{"formula": "Cl-terminated Si(100)-(2×1) (one Cl per dimer atom)", "case": "etch step (*Si)2(*SiCl)SnCl + Cl2(g) → (*Si)(*SiCl)SnCl2 + *SiCl (Cl2 breaking the Sn-Si back bond; Sn in place of the reacting Si atom), 1.18 nm² supercell", "xc": "transition-state theory on RPBE//r2SCAN+rVV10", "remark": "r2SCAN+rVV10 missed its lab check on barriers; a higher saddle may lie on the way; a lower path may exist", "log10 of the rate of passage through the TS in s⁻¹ per free site from the gas-phase reactant at 1 Torr and 25 °C": -19.0, "log10 of the rate of passage through the TS in s⁻¹ per free site from the gas-phase reactant at 1 Torr and 250 °C": -10.0, "log10 of the rate of passage through the TS in s⁻¹ per free site from the gas-phase reactant at 1 Torr and 600 °C": -5.0}
{"formula": "Ge(110) surface with all other surface sites capped by H", "case": "reaction H2O(g) → OH* + H* (dissociative adsorption) at two bonded surface atoms (bare Ge and bare Ge), surface cell area 1.36 nm²", "xc": "transition-state theory on rev-vdW-DF2//r2SCAN+rVV10", "remark": "r2SCAN+rVV10 missed its lab check on barriers", "log rate (base 10, s⁻¹ per free site) with the gas at 1 Torr as the initial state, at 300 °C": -2.7, "log rate (base 10, s⁻¹ per free site) with the gas at 1 Torr as the initial state, at 400 °C": -2.0, "log rate (base 10, s⁻¹ per free site) with the gas at 1 Torr as the initial state, at 500 °C": -1.4, "log₁₀ of the first-order rate constant for reaction from the adsorbed state, in s⁻¹, at 300 °C": 3.3, "log₁₀ of the first-order rate constant for reaction from the adsorbed state, in s⁻¹, at 400 °C": 4.6, "log₁₀ of the first-order rate constant for reaction from the adsorbed state, in s⁻¹, at 500 °C": 5.6}
{"formula": "OH-terminated SiO2(101) (α-cristobalite, single silanols, 4.9 OH nm⁻²)", "case": "etch step (*O)3HfF + HF(g) → (*O)2HfF2···*OH (HF adding across the Hf-O back bond; Hf in place of the reacting Si atom), 1.63 nm² supercell", "xc": "transition-state theory on rev-vdW-DF2//r2SCAN+rVV10", "remark": "r2SCAN+rVV10 missed its lab check on barriers; a lower path may exist", "log10 of the rate of passage through the TS in s⁻¹ per free site from the gas-phase reactant at 1 Torr and 600 °C": 4.9, "base-10 logarithm of the first-order rate constant in s⁻¹ for reaction of the adsorbed reactant at 25 °C": 6.3, "base-10 logarithm of the first-order rate constant in s⁻¹ for reaction of the adsorbed reactant at 250 °C": 9.2, "base-10 logarithm of the first-order rate constant in s⁻¹ for reaction of the adsorbed reactant at 600 °C": 10.8}
{"formula": "β-Si3N4(0001) surface with 6.0 NH2/nm² and 6.0 NH/nm²", "case": "reaction N-SiH2Cl* + NH3 → N-SiH2(NH2)* + HCl (co-reactant's ligand exchange; following N-H* + SiH2Cl2 → N-SiH2Cl* + HCl; the grafted Si is bonded to one NH of the surface), surface cell area 1.50 nm²", "xc": "transition-state theory on r2SCAN+rVV10", "remark": "this method missed its lab check on barriers; the products lie above the transition state", "log rate (base 10, s⁻¹ per free site) with the gas at 1 Torr as the initial state, at 100 °C": -1.5, "log rate (base 10, s⁻¹ per free site) with the gas at 1 Torr as the initial state, at 200 °C": -0.7, "log rate (base 10, s⁻¹ per free site) with the gas at 1 Torr as the initial state, at 300 °C": -0.2, "log rate (base 10, s⁻¹ per free site) with the gas at 1 Torr as the initial state, at 400 °C": 0.2, "log₁₀ of the first-order rate constant for reaction from the adsorbed state, in s⁻¹, at 100 °C": 4.8, "log₁₀ of the first-order rate constant for reaction from the adsorbed state, in s⁻¹, at 200 °C": 6.3}